First-principles data

r²SCAN predicts that Hf2TiN4 in Pnma has a volume of 11 Å³ per atom.